Simulation summary

compound  symmetry  method  remark  magnetization M [μB/atom]
Mg2Rh3Ge  P-3m1  PBEsol  -  0.00
gamma-GaSe  #160  HSE06+D3  -  0.00
SrAl2O(BO3)2  R-3c  r²SCAN  -  0.00
alpha-ThC2  -  r²SCAN  -  0.00
cubic Cu2Se  Fm-3m  r²SCAN  -  0.00
LiBa2MoO6  Fm-3m  r2SCAN+U  -  0.10
orthorhombic Y3Zr7Pt6 intermetallic  #38  r²SCAN  -  0.00
ZnBeTe2  P-4m2  r2SCAN+rVV10  -  0.00
Ca2BiI  P63/mmc  r2SCAN+rVV10  -  0.00
cubic yttrium sulfide Y7S8  #225  r2SCAN+rVV10  -  0.00
cubic perovskite SrSiO3  -  r2SCAN+rVV10  -  0.00
Ti6Nb4Al3Sn3  P-62m  r²SCAN  -  0.00
orthorhombic magnesium nickel germanide MgNiGe  #62  r²SCAN  -  0.00
NaCl-type ThSb  -  PBE  -  0.00
trigonal SrHgP2S6  #149  r2SCAN+rVV10  -  0.00
monoclinic aluminum tungsten rhenium oxide AlWReO8  #11  r²SCAN  -  0.00
orthorhombic NdMg2Ni intermetallic  #63  r²SCAN  4f moments left out  0.00
monoclinic thorium copper antimonide ThCu5Sb  #11  r²SCAN  -  0.00
calcium oxide CaO  -  PBE0  -  0.00
tetragonal potassium manganese oxide KMnO3  #99  r2SCAN+U  the magnetic order is undecided  0.56
rhombohedral Ba4Ca2Al9 intermetallic  #166  r²SCAN  -  0.00
hexagonal magnesium aluminum carbide MgAl3C3  #194  r²SCAN  -  0.09
tetragonal Sc2Rh3Bi intermetallic  #123  r2SCAN+rVV10  -  0.00
ScSi  I41/amd  r²SCAN  -  0.00
CrB-type NdPt  -  r²SCAN  4f moments left out  0.00
LiPaO3  R-3m  r2SCAN+rVV10  -  0.00
Th3P4-type Pa3As4  -  PBE  -  0.00
TlVO3  Pbcm  r2SCAN+rVV10  -  0.00
monoclinic yttrium scandium aluminum oxide Y2ScAlO6  #14  r²SCAN  -  0.00
Mg5Cu3Sb5  Imm2  r²SCAN  -  0.00
cubic radium hafnium sulfide RaHfS3  #221  r2SCAN+rVV10  -  0.00
CrB-type ThRh  -  PBE  -  0.00